Simulation summary

ZrSi2GeO8 (#8)
functional: r2SCAN
calculated minimum vertical band gap: 4.850 eV

ordered Hg0.6Zn0.4S0.2Te0.8 (#160)
functional: HISS
calculated minimum vertical band gap: 0.592 eV
hole effective mass (harmonic mean over directions): 0.157 m₀

Ag2S3 (Fdd2)
functional: HSE06
calculated minimum vertical band gap: 2.084 eV

Rb2PbTe2 (#72), biaxially strained by -0.75% in the (001) plane
functional: HSE06
calculated minimum vertical band gap: 2.005 eV
hole effective mass (harmonic mean over directions): 1.475 m₀
strain-induced change in total energy: 0.493 meV per atom
average of the two in-plane principal stresses (tension taken as positive): -0.212 GPa

C4H8N10O8 (#2), at p = 4.5 GPa
functional: r²SCAN+rVV10
calculated minimum vertical band gap: 2.848 eV

LaSeH (#187), using the LuSeH cell parameters
functional: HSEsol
calculated minimum vertical band gap: 2.758 eV
median energy of optical transitions: 6.398 eV

HfTiZrS3Se3 (R3)
functional: vdW-DF-C09
calculated minimum vertical band gap: 0.722 eV

Au2GeSe3 (#36)
functional: rVV10
calculated minimum vertical band gap: 0.964 eV

ordered Ga0.5Al0.5As0.25Sb0.75 (#5)
functional: r2SCAN
calculated minimum vertical band gap: 1.066 eV

Pb2Cd2S3Se (Pmm2)
functional: HSE06
calculated minimum vertical band gap: 1.752 eV
median energy of optical transitions: 5.566 eV

BaSrPb2S4 (P2/m), on the lattice of BaSrPb2Se4
functional: r2SCAN
calculated minimum vertical band gap: 2.095 eV

Sc4P2Se3 (#12)
functional: BEEF-vdW
calculated minimum vertical band gap: 0.976 eV

Cu2HgGeS2Te2 (#42)
functional: HSE06
remark: doubtful
calculated minimum vertical band gap: 0.584 eV

C12H9NOS2 (P21/c), at 2 GPa
functional: HSE06+D3(BJ)
calculated minimum vertical band gap: 3.338 eV
hole effective mass (harmonic mean over directions): 1.399 m₀

ordered Mg0.5Zn0.5S0.5Se0.5 (#160)
functional: TASK
calculated minimum vertical band gap: 3.247 eV

Ag15P4S16Cl3 (#220), biaxially strained by -3% in the (110) plane
functional: r²SCANh
calculated minimum vertical band gap: 2.510 eV

RbKZnS (F-43m)
functional: AM05+U
calculated minimum vertical band gap: 1.961 eV

MgSc2SnN4 (#25)
functional: r²SCAN0
calculated minimum vertical band gap: 2.805 eV

RbKHfCl6 (I-4)
functional: r2SCAN
calculated minimum vertical band gap: 4.650 eV

AgBC4N4 (P-43m), +1.6% biaxial strain in the (001) plane
functional: HSE06
calculated minimum vertical band gap: 6.107 eV
median energy of optical transitions: 10.56 eV
strain-induced change in total energy: 0.380 meV per atom
average of the two in-plane principal stresses (tension taken as positive): 0.199 GPa

anatase TiO2 (#141), biaxially strained by -2% in the (001) plane
functional: B3LYP
calculated minimum vertical band gap: 4.506 eV
experimental value: unstrained TiO2 (anatase, I41/amd): smallest direct gap 3.5 eV

perovskite SrBiO3, under +2.25% shear between [100] and [010]
functional: B3LYP
calculated minimum vertical band gap: 2.635 eV

ZrSeTe (#24)
functional: evGW@r²SCAN
calculated minimum vertical band gap: 2.891 eV
median energy of optical transitions: 5.353 eV

ordered In0.4Ga0.6P (#44)
functional: mBEEF
calculated minimum vertical band gap: 1.613 eV
experimental value: In0.4Ga0.6P (alloy, F-43m): optical gap 1.85 eV (approximate, 3.5-4 nm film made by ion implantation on GaP(111), optical absorption)